Calculated properties

When RuAl alloyed with 1.35% Au occupying Ru sites is calculated with DFT (PBE), the antiphase boundary energy on the glide plane is 755 mJ/m², the antiphase boundary energy on the cross-slip plane is 1015 mJ/m², the change of the lattice constant by the solute is 0.111 % and the site-exchange energy is 3.15 eV. We ran PBE on Al3Li with 3% Be for Al and found that its antiphase boundary energy on the glide plane is 130 mJ/m², its antiphase boundary energy on the cross-slip plane is 62 mJ/m² and its change of the lattice constant by the solute is -0.519 %. When Al$_3$Li alloyed with 3% Ru occupying Al sites is calculated with PBE, the antiphase boundary energy on the glide plane is 96 mJ/m², the antiphase boundary energy on the cross-slip plane is 24 mJ/m² and the change of the lattice constant by the solute is -0.720 %. We ran PBE on RuAl alloyed with 6% Pt occupying Ru sites and found that its antiphase boundary energy on the glide plane is 944 mJ/m², its antiphase boundary energy on the cross-slip plane is 1171 mJ/m² and its change of the lattice constant by the solute is 0.148 %. We ran PBE on Al3Sc with 5% Hf for Sc and found that its antiphase boundary energy on the glide plane is 509 mJ/m², its antiphase boundary energy on the cross-slip plane is 376 mJ/m² and its change of the lattice constant by the solute is -0.154 %.